DFT results

| Formula | Space group | Functional | DOS near EF (about ±0.4 eV) [states/eV per atom] |
|---|---|---|---|
| tetragonal CaIn | I4/mmm | RPBE | 0.442 |